First-principles data

Task: estimate the r2SCAN meta-GGA result for rock-salt thorium monoarsenide.
Answer: electron phonon coupling lambda 0.40, three lowest branches share of lambda 75 %, superconducting temperature 0.23 K, superconducting temperature anisotropic 0.33 K, superconducting temperature by McMillan's formula 0.27 K and superconducting temperature by Allen and Dynes formula 0.27 K

Task: estimate the r2SCAN with spin–orbit coupling result for holes in orthorhombic Ag2SiTe3 (space group Cmc21) (remark: The undoped crystal's own electrons and holes change the coefficient by 10 μV/K or more up to 10¹⁹ per cm³ at 900 K, and the second set's often at heavier doping and lower temperature too. Those values hang on the gap, and on giving electrons and holes the same relaxation time. r2SCAN usually makes a gap too narrow. HSE06 gives these bands a gap of 1.12 eV).
Answer: Seebeck coefficient at 900 K (doping 1e+18 per cm³) 243 μV/K, Seebeck coefficient at 900 K (doping 1e+19 per cm³) 448 μV/K, Seebeck coefficient at 900 K (doping 1e+20 per cm³) 273 μV/K and Seebeck coefficient at 900 K (doping 1e+21 per cm³) 105 μV/K

Task: estimate the r2SCAN+U result for monoclinic CsMnPO3F3 (space group P21).
Answer: spontaneous polarisation 1.1 μC/cm² and switching barrier upper bound 6.6 meV/atom

Task: estimate the HSE06 with spin–orbit coupling result for holes in tetragonal YB4 (yttrium tetraboride) (space group P4/mbm).
Answer: Seebeck coefficient at 300 K (doping 1e+18 per cm³) 2 μV/K, Seebeck coefficient at 300 K (doping 1e+19 per cm³) 2 μV/K, Seebeck coefficient at 300 K (doping 1e+20 per cm³) 2 μV/K and Seebeck coefficient at 300 K (doping 1e+21 per cm³) 2 μV/K